Formula; Symmetry; Theory; Result
Ti₂FeSi₂; C2/m; r2SCAN+rVV10; "theoretical density 4.98 g cm⁻³; energy relative to competing phases 61 meV atom⁻¹; cohesive energy of the solid 5.54 eV atom⁻¹; total density of states (TDOS) at EF 0.42 per eV per atom"
Sc₃HfO; P4/mmm; r2SCAN+rVV10; "theoretical density 5.93 g cm⁻³; energy relative to competing phases 131 meV atom⁻¹; cohesive energy of the solid 5.62 eV atom⁻¹; total density of states (TDOS) at EF 0.84 per eV per atom"
ZrRuCu; Cmcm; r²SCAN; "theoretical density 8.87 g cm⁻³; energy relative to competing phases 211 meV atom⁻¹; cohesive energy of the solid 5.56 eV atom⁻¹; total density of states (TDOS) at EF 0.65 per eV per atom"
Y₂CuGe₃; P6/mmm; r2SCAN+rVV10; "theoretical density 6.45 g cm⁻³; energy relative to competing phases 33 meV atom⁻¹; cohesive energy of the solid 4.91 eV atom⁻¹; total density of states (TDOS) at EF 0.35 per eV per atom"
Nb₁₃In₃; Fm3̄; r²SCAN; "theoretical density 8.67 g cm⁻³; energy relative to competing phases -9 meV atom⁻¹; cohesive energy of the solid 5.75 eV atom⁻¹; total density of states (TDOS) at EF 1.05 per eV per atom"
BeGeAsP; Cc; r²SCAN; "theoretical density 4.19 g cm⁻³; energy relative to competing phases 3 meV atom⁻¹; cohesive energy of the solid 3.77 eV atom⁻¹"
Mg₃TeSe₂; Immm; r2SCAN+rVV10; "theoretical density 4.47 g cm⁻³; energy relative to competing phases 42 meV atom⁻¹; cohesive energy of the solid 3.51 eV atom⁻¹"
LiCrMo₂O₈; P1̄; r2SCAN+U; "theoretical density 4.03 g cm⁻³; energy relative to competing phases 0 meV atom⁻¹"